First-principles data

W2Se3Te [P-6m2] (P3m1 order with 15% unlike pairs) was studied in DFT-LDA (remark: doubtful: it includes the strain energy of another functional's geometry), where its ΔHf equals -0.5 eV/atom.